When In2Al3As4Sb (Cm) is calculated with MACE-MPA-0 (machine-learned potential), the bulk modulus B_0 is 60 GPa. When K4OCl2 (I4/mmm) is calculated with DFT (PBEsol), the bulk modulus B_0 is 19 GPa. We ran SevenNet-l3i5 (machine-learned potential) on CsRbHOBr (Cm) and found that its bulk modulus B_0 is 10 GPa. We ran MACE-MPA-0+D3(BJ) (machine-learned potential) on MgIn2SiO6 (R3) and found that its bulk modulus B_0 is 158 GPa. When CuGaSeTe (Cc) is calculated with DFT (PBEsol), the bulk modulus B_0 is 63 GPa. When LaIBr2 (Cmc2_1) is calculated with rev-vdW-DF2, the bulk modulus B_0 is 21 GPa. When intermetallic TiFeCoIn (F-43m) is calculated with PET-OMAD-S (machine-learned potential), the bulk modulus B_0 is 183 GPa. When Ba2Rh4Ge2AsP (Amm2) is calculated with PET-OMAD-S (machine-learned potential), the bulk modulus B_0 is 76 GPa. We ran PET-MAD-S 1.6 (machine-learned potential) on Cu2Ga4As2Se3S (C2) and found that its bulk modulus B_0 is 65 GPa. We ran PET-MAD-S 1.6 (machine-learned potential) on In2GaAsPSb (Cm) and found that its bulk modulus B_0 is 55 GPa. We ran B3LYP on Ga3AlP2Sb2 (Cmm2) and found that its bulk modulus B_0 is 59 GPa. When the barium copper oxide Ba2Cu3O5 (Cmmm) is calculated with DFT (r2SCAN), the bulk modulus B_0 is 104 GPa.